{"compound": "water attack on cluster-modeled SiO₂ (Si(OSiH₃)₂(OCH₃)-OSiH₃) with Si-O bond rupture in aqueous solution", "system": "associative mechanism, in pure water, 3 extra water molecules treated explicitly", "method": "ωB97M-V/SMD//B3LYP-D4", "remark": "this method missed its lab check; in ωB97M-V/SMD it lies below a neighboring minimum, so is no barrier from that side", "Gibbs free energy of the second transition state (H transfer) relative to the separated reactants at 25 °C [kJ/mol]": 82.0, "Gibbs free energy change at 25 °C from the isolated reactants to the third transition state (transfer of hydrogen) [kJ/mol]": 78.0, "relative Gibbs energy of TS4 (Si-O bond breaking, 25 °C, separated reactants set to zero) [kJ/mol]": 71.6}
{"compound": "aqueous-phase hydrolysis of the Ga-As linkage by H₃O⁺ in the Ga(OH)₂(H₂O)-AsH₂ cluster representing GaAs", "system": "1 M etchant, +6 explicit H2O, hydrolytic cleavage", "method": "PBE0-D3(BJ)/SMD//B3LYP-D4", "remark": "this method missed its lab check; in ωB97M-V/SMD it lies below a neighboring minimum, so is no barrier from that side; includes the metal's uptake of water; the metal may hold too few waters", "ΔG(isolated reactants → transition state 2) for cleavage of the Ga–As bond at 25 °C [kJ/mol]": 0.9}
{"compound": "Ge-H bond oxidation by aqueous HO₂⁻ (SiGe cluster model Ge(SiH₃)₂(OH)-H)", "system": "3 more waters included explicitly, 1 mol dm⁻³ etchant, oxidation proceeds stepwise", "method": "ωB97M-V/C-PCM//B3LYP-D4", "remark": "this method missed its lab check; probably too high, as this functional overestimates saddles with a long O-O bond", "free energy of the second transition state (formation of the H-O bond with cleavage of the Ge-H and O-O bonds) with respect to the isolated reactants at 25 °C [kJ/mol]": 113.8}
{"compound": "Si–O bond cleavage at Si(OH)₂-O in the Si(OH)₂O(SiH₂O) ring (a cluster model of strained SiO₂) by HF in aqueous solution", "system": "3 additional explicit H₂O, etchant at 1 mol L⁻¹, associative reaction path", "method": "DLPNO-CCSD(T)/CBS//B3LYP-D4 plus ωB97M-V/SMD solvation", "remark": "this method missed its lab check; in ωB97M-V/SMD it lies below a neighboring minimum, so is no barrier from that side", "ΔG(separated reactants → TS2) for Si–O bond cleavage with transfer of hydrogen at 25 °C [kJ/mol]": -23.5}
{"compound": "aqueous cleavage of the Si-O bond of Si(OH)-O at a bridgehead of the cage Si(OSiH2O)3SiH (a cluster model of SiO2) by HF", "system": "3 additional explicit H₂O, etchant at 1 mol L⁻¹, associative reaction path", "method": "ωB97M-V/C-PCM//B3LYP-D4", "remark": "this method missed its lab check; in ωB97M-V/SMD it lies below a neighboring minimum, so is no barrier from that side", "ΔG(separated reactants → TS2) for Si–O bond cleavage with transfer of hydrogen at 25 °C [kJ/mol]": 49.4}
{"compound": "aqueous oxidation of the Si-C bond of Si(OH)3-CH3 (a cluster model of a low-k organosilicate) by peracetic acid", "system": "3 more waters included explicitly, 1 mol dm⁻³ etchant, oxidation proceeds stepwise", "method": "ωB97M-V/C-PCM//B3LYP-D4", "remark": "this method missed its lab check; probably too high, as this functional overestimates saddles with a long O-O bond", "Gibbs energy of the second transition state relative to the separated reactants (C-O forms, Si-C breaks, O-O breaks and H transfer, 25 °C) [kJ/mol]": 171.7}
{"compound": "the aqueous cleavage of the Si-H bond of SiH(SiH3)2-H (a cluster model of silicon) by OH⁻ with N(CH3)4⁺", "system": "3 further explicit waters, etchant at 1 mol/L, its parts already together, associative path", "method": "PBE0-D3(BJ)/SMD//B3LYP-D4", "remark": "this method missed its lab check; no saddle was found, so a constrained structure stands in for it", "ΔG(isolated reactants → transition state 2) for cleavage of the Si–H bond at 25 °C [kJ/mol]": 69.0}
{"compound": "Si–Br bond-breaking reaction in water between H₃PO₄ and the Si(SiH₃)₃–Br cluster model of halogen-etched Si", "system": "3 additional explicit H₂O, etchant at 1 mol L⁻¹, associative reaction path", "method": "ωB97M-V/SMD//B3LYP-D4", "remark": "this method missed its lab check; no saddle was found, so a constrained structure stands in for it", "ΔG(isolated reactants → transition state 2) for cleavage of the Si–Br bond at 25 °C [kJ/mol]": 49.7}
{"compound": "cleavage of the Ge–Ge bond in GeHF₂-GeH₃ (Ge cluster model) by HF in aqueous solution", "system": "3 additional explicit H₂O, etchant at 1 mol L⁻¹, associative reaction path", "method": "ωB97M-V/SMD//B3LYP-D4", "remark": "this method missed its lab check; the vibrations don't confirm a saddle", "ΔG(TS2, Ge–Ge cleavage) vs. separated reactants at 25 °C [kJ/mol]": 161.4}
{"compound": "aqueous cleavage of the Si-O bond of Si(C3H7)(OH)2-OSiH3 (a cluster model of a low-k film or a silane's monolayer) by HF", "system": "3 additional explicit H₂O, etchant at 1 mol L⁻¹, associative reaction path", "method": "r2SCAN-D4/SMD//B3LYP-D4", "remark": "this method missed its lab check; in ωB97M-V/SMD it lies below a neighboring minimum, so is no barrier from that side", "Gibbs free energy of the second transition state (H transfer) relative to the separated reactants at 25 °C [kJ/mol]": 45.9, "relative Gibbs energy of TS3 (Si-O scission, 25 °C, separated reactants = 0) [kJ/mol]": 48.3}
{"compound": "aqueous hydrolysis of the Si–O bond in the Al silicate model cluster Si(OH)₃-OAl(OH)₂(H₂O) with the assistance of H₃PO₄", "system": "3 additional explicit H₂O, etchant at 1 mol L⁻¹, associative reaction path", "method": "ωB97M-V/C-PCM//B3LYP-D4", "remark": "this method missed its lab check; in ωB97M-V/SMD it lies below a neighboring minimum, so is no barrier from that side; includes the metal's uptake of water; the metal may hold too few waters; forms with a further bridge, which can be much lower, were left out", "Gibbs free energy of the second transition state (H transfer) relative to the separated reactants at 25 °C [kJ/mol]": 55.0}
{"compound": "Si–C bond scission by water in the low-k SiOCH cluster model Si(CH₃)₂(OH)–CH₃ under aqueous conditions", "system": "3 further explicit waters, in pure water, dissociative path", "method": "ωB97M-V/C-PCM//B3LYP-D4", "remark": "this method missed its lab check; no saddle was found, so a constrained structure stands in for it", "ΔG(TS2) vs. separated reactants (Si–O formation, 3 H transfers, 25 °C) [kJ/mol]": 119.3}
{"compound": "reaction in water in which HF, acting with HCl, cleaves the Si–O bond of a Si(OSiH₃)(OH)₂-OSiH₃ cluster used to model SiO₂", "system": "extra explicit H2O: 3, etchant: 1 mol/L, preassociated, mechanism: associative", "method": "ωB97M-V/C-PCM//B3LYP-D4", "remark": "this method missed its lab check; in ωB97M-V/SMD it lies below a neighboring minimum, so is no barrier from that side", "Gibbs free energy of the second transition state (H transfer) relative to the separated reactants at 25 °C [kJ/mol]": 35.8, "Gibbs free energy change at 25 °C from the isolated reactants to the third transition state (transfer of hydrogen) [kJ/mol]": 34.5}
{"compound": "scission of the Si-N bond of Si(NH₂)₃-NHSi(NH₂)₃ (a Si3N4 model cluster) by OH⁻ in aqueous solution", "system": "3 additional explicit H₂O, etchant at 1 mol L⁻¹, associative reaction path", "method": "PBE0-D3(BJ)/SMD//B3LYP-D4", "remark": "this method missed its lab check; in ωB97M-V/SMD it lies below a neighboring minimum, so is no barrier from that side", "Gibbs free energy of the second transition state (H transfer) relative to the separated reactants at 25 °C [kJ/mol]": 35.6}
{"compound": "silicon nitride wet-etch step in which aqueous HF with H₃PO₄ breaks the Si-N bond of the model cluster Si(NH₂)₃-NH₂", "system": "extra explicit H2O: 3, etchant: 1 mol/L, preassociated, mechanism: associative", "method": "LC-ωPBE-D3(BJ)/SMD//B3LYP-D4", "remark": "this method missed its lab check; in ωB97M-V/SMD it lies below a neighboring minimum, so is no barrier from that side", "Gibbs free energy of the second transition state (H transfer) relative to the separated reactants at 25 °C [kJ/mol]": -95.7}
{"compound": "Si-C hydrolysis step in acidic wet etching of low-k OSG (modeled by the Si(OSiH₃)₂(OH)-CH₃ cluster) with aqueous H₃O⁺", "system": "extra explicit H2O: 3, etchant: 1 mol/L, mechanism: dissociative", "method": "ωB97M-V/C-PCM//B3LYP-D4", "remark": "this method missed its lab check; in ωB97M-V/SMD it lies below a neighboring minimum, so is no barrier from that side; probably too high, as the hydronium must stay beside the bond", "Gibbs energy of the second transition state relative to the separated reactants (Si-C forms and H transfer, 25 °C) [kJ/mol]": 178.0}
{"compound": "aqueous cleavage of the Ge-S bond of Ge(OH)3-SGeH3 (a cluster model of sulfur-passivated germanium) by HCl", "system": "extra explicit H2O: 3, etchant: 1 mol/L, preassociated, mechanism: associative", "method": "ωB97M-V/C-PCM//B3LYP-D4", "remark": "this method missed its lab check; in ωB97M-V/SMD it lies below a neighboring minimum, so is no barrier from that side", "ΔG(isolated reactants → transition state 2) for cleavage of the Ge–S bond at 25 °C [kJ/mol]": 61.7}
{"compound": "the aqueous cleavage of the Si-N bond of Si(NH2)2-NH in the ring Si(NH2)2NH(SiH2NH) (a cluster model of silicon nitride) by HF2⁻", "system": "3 further explicit waters, etchant at 1 mol/L, associative path", "method": "r2SCAN-D4/SMD//B3LYP-D4", "remark": "this method missed its lab check; in ωB97M-V/SMD it lies below a neighboring minimum, so is no barrier from that side", "ΔG(isolated reactants → transition state 2) for cleavage of the Si–N bond at 25 °C [kJ/mol]": -50.2}
{"compound": "breaking of the Y-O bond in a cluster model of Y₂O₃, Y(OH)₂(H₂O)-OY(OH)₂(H₂O), on reaction with H₃PO₄ in the aqueous phase", "system": "with 3 extra explicit water molecules and 1 M etchant, route where the new group first attaches to the metal", "method": "ωB97M-V/SMD//B3LYP-D4", "remark": "this method missed its lab check; in ωB97M-V/SMD it lies below a neighboring minimum, so is no barrier from that side; includes the metal's uptake of water; the metal may hold too few waters; forms with a further bridge, which can be much lower, were left out", "Gibbs free energy of the second transition state (H transfer) relative to the separated reactants at 25 °C [kJ/mol]": -142.8}
{"compound": "Si–Ge bond cleavage in Si(GeH₃)(OH)₂-GeH₃ (a cluster model of SiGe) by OH⁻ in aqueous solution", "system": "3 additional explicit H₂O, etchant at 1 mol L⁻¹, associative reaction path", "method": "PBE0-D3(BJ)/SMD//B3LYP-D4", "remark": "this method missed its lab check; in ωB97M-V/SMD it lies below a neighboring minimum, so is no barrier from that side", "ΔG(isolated reactants → transition state 2) for cleavage of the Si–Ge bond at 25 °C [kJ/mol]": 0.7}
{"compound": "Si–N bond cleavage by H2O, aided by H₂PO₄⁻(aq), in the Si(NHSiH₃)₃-NH₂ cluster model of silicon nitride", "system": "3 additional explicit H₂O, etchant at 1 mol L⁻¹, associative reaction path", "method": "r2SCAN-D4/SMD//B3LYP-D4", "remark": "this method missed its lab check; in ωB97M-V/SMD it lies below a neighboring minimum, so is no barrier from that side", "ΔG(isolated reactants → transition state 2) for cleavage of the Si–N bond at 25 °C [kJ/mol]": 2.9}
{"compound": "breaking of the Ge-O bond in a cluster model of GeO₂, Ge(OH)₃-OGe(OH)₃, on reaction with HF in the aqueous phase", "system": "3 additional explicit H₂O, etchant at 1 mol L⁻¹, associative reaction path", "method": "ωB97M-V/C-PCM//B3LYP-D4", "remark": "this method missed its lab check; in ωB97M-V/SMD it lies below a neighboring minimum, so is no barrier from that side", "Gibbs free energy of the second transition state (H transfer) relative to the separated reactants at 25 °C [kJ/mol]": 9.3}
{"compound": "the aqueous cleavage of the Sc-O bond of ScF2(H2O)-OSc(OH)2(H2O) (a cluster model of Sc2O3) by HF", "system": "3 further explicit waters, etchant at 1 mol/L, a path on which the metal first binds the new group", "method": "PBE0-D3(BJ)/SMD//B3LYP-D4", "remark": "this method missed its lab check; in ωB97M-V/SMD it lies below a neighboring minimum, so is no barrier from that side; includes the metal's uptake of water; the metal may hold too few waters; forms with a further bridge, which can be much lower, were left out", "ΔG(isolated reactants → transition state 2) for cleavage of the Sc–O bond at 25 °C [kJ/mol]": -61.9}
{"compound": "cleavage of the Si–H bond in the SiH(GeH₃)F–H cluster model of SiGe by OH⁻ in aqueous solution", "system": "3 additional explicit H₂O, etchant at 1 mol L⁻¹, associative reaction path", "method": "ωB97M-V/C-PCM//B3LYP-D4", "remark": "this method missed its lab check; no saddle was found, so a constrained structure stands in for it", "ΔG(isolated reactants → transition state 2) for cleavage of the Si–H bond at 25 °C [kJ/mol]": 21.5}
{"compound": "the aqueous cleavage of the Ga-O bond of Ga(OH)2(H2O)-OGa(OH)2(H2O) (a cluster model of Ga2O3) by oxalic acid", "system": "3 further explicit waters, etchant at 1 mol/L, a path on which the metal first binds the new group", "method": "ωB97M-V/SMD//B3LYP-D4", "remark": "this method missed its lab check; no saddle was found, so a constrained structure stands in for it; includes the metal's uptake of water; the metal may hold too few waters; forms with a further bridge, which can be much lower, were left out", "free energy of the second transition state (formation of the Ga–O bond) relative to the isolated reactants at 25 °C [kJ/mol]": -5.2}
{"compound": "aqueous cleavage of the Si-O bond of SiF2-O in the ring SiF2O(SiH2O)3 (a cluster model of SiO2) by HF with H3O⁺", "system": "extra explicit H2O: 3, etchant: 1 mol/L, preassociated, mechanism: associative", "method": "ωB97M-V/C-PCM//B3LYP-D4", "remark": "this method missed its lab check; in ωB97M-V/SMD it lies below a neighboring minimum, so is no barrier from that side", "Gibbs free energy of the second transition state (H transfer) relative to the separated reactants at 25 °C [kJ/mol]": 60.1, "relative Gibbs energy of TS3 (Si-O scission, 25 °C, separated reactants = 0) [kJ/mol]": 46.6}
{"compound": "wet chemical oxidation of the Ga-As bond in GaAs (cluster model Ga(OH)₂(H₂O)-AsH₂) by aqueous H₂O₂", "system": "1 further explicit water, etchant at 1 mol/L, multistep oxidation", "method": "PBE0-D3(BJ)/SMD//B3LYP-D4", "remark": "this method missed its lab check; no saddle was found, so a constrained structure stands in for it; includes the metal's uptake of water; the metal may hold too few waters", "ΔG(isolated reactants → transition state 2) for cleavage of the Ga–As bond at 25 °C [kJ/mol]": -214.4}
{"compound": "the aqueous cleavage of the Si-O bond of Si(OH)2F-OSi(OH)3 (a cluster model of SiO2) by water", "system": "3 further explicit waters, in pure water, associative path", "method": "ωB97M-V/C-PCM//B3LYP-D4", "remark": "this method missed its lab check; in ωB97M-V/SMD it lies below a neighboring minimum, so is no barrier from that side", "Gibbs free energy of the second transition state (H transfer) relative to the separated reactants at 25 °C [kJ/mol]": 49.7, "Gibbs free energy change at 25 °C from the isolated reactants to the third transition state (transfer of hydrogen) [kJ/mol]": 50.5}
{"compound": "the aqueous cleavage of the Si-N bond of SiF3-NH2 (a cluster model of silicon nitride) by OH⁻", "system": "3 further explicit waters, etchant at 1 mol/L, associative path", "method": "PBE0-D3(BJ)/SMD//B3LYP-D4", "remark": "this method missed its lab check; in ωB97M-V/SMD it lies below a neighboring minimum, so is no barrier from that side", "free energy at 25 °C of the second activated complex (2 hydrogen transfers) relative to the sum of the individual reactant free energies [kJ/mol]": 8.2, "Gibbs free energy of the fourth transition state (H transfer) relative to the separated reactants at 25 °C [kJ/mol]": -47.7}
{"compound": "Si-N bond breaking by H2O (aqueous, Si3N4 cluster model Si(NH₂)₂F-NHSiH₃)", "system": "1 further explicit water, in pure water, associative path", "method": "LC-ωPBE-D3(BJ)/SMD//B3LYP-D4", "remark": "this method missed its lab check; in ωB97M-V/SMD it lies below a neighboring minimum, so is no barrier from that side", "Gibbs free energy of the second transition state (H transfer) relative to the separated reactants at 25 °C [kJ/mol]": 36.7, "Gibbs free energy change at 25 °C from the isolated reactants to the third transition state (transfer of hydrogen) [kJ/mol]": 37.7}
{"compound": "the aqueous cleavage of the Si-O bond of Si(OH)3-OSiH3 (a cluster model of SiO2) by NH2OH (by its O)", "system": "3 further explicit waters, etchant at 1 mol/L, associative path", "method": "PBE0-D3(BJ)/SMD//B3LYP-D4", "remark": "this method missed its lab check; in ωB97M-V/SMD it lies below a neighboring minimum, so is no barrier from that side", "Gibbs free energy of the second transition state (H transfer) relative to the separated reactants at 25 °C [kJ/mol]": 82.9, "relative Gibbs energy of TS3 (Si-O scission, 25 °C, separated reactants = 0) [kJ/mol]": 85.8}
{"compound": "aqueous cleavage of the Si-N bond of Si(SiH3)(NH2)2-NHSiH3 (a cluster model of silicon-rich nitride) by F⁻", "system": "3 additional explicit H₂O, etchant at 1 mol L⁻¹, associative reaction path", "method": "ωB97M-V/SMD//B3LYP-D4", "remark": "this method missed its lab check; in ωB97M-V/SMD it lies below a neighboring minimum, so is no barrier from that side", "Gibbs free energy of the second transition state (H transfer) relative to the separated reactants at 25 °C [kJ/mol]": 65.1}